DFT results

Compound & Theory & Density of states within about 0.2 eV of the Fermi level [states/eV per atom] & Mean Fermi velocity [10⁵ m/s] & Spin polarisation near the Fermi level [%] & Largest spin moment on one atom [μB] \\
\hline
Heusler GaCo$_{2}$Fe & LDA & 0.313 & 5.617 & 37.28 & 2.858 \\